Computed values

According to r2SCAN shifted to the HSE06 gap, hexagonal Zn3ErP3 (space group P63/mmc, no. 194) has an ordinary refractive index at 589 nm of 3.96 and a refractive index at 589 nm for light polarized along c of 3.99.
At the r²SCAN level, tetragonal PdYAs2 (space group I4/mmm, no. 139) shows a normalized first moment of the occupied As 4p projected density of states about EF of -3.38 eV.
According to r²SCAN, tetragonal ZrMg6Sc (space group P4/mmm, no. 123) has a worst-axis ρ0λ of 35.2 ×10⁻¹⁶ Ω m².
According to r2SCAN+rVV10, triclinic C6H15NO2 (space group P-1, no. 2) has a shear modulus of 4.6 GPa, a tensile modulus of 12.2 GPa, a Poisson ratio of 0.33, a crystal density of 1.15 g/cm^3, a bulk modulus of elasticity of 11.1 GPa and a universal anisotropy index (5G_V/GR + KV/KR − 6) of 2.2.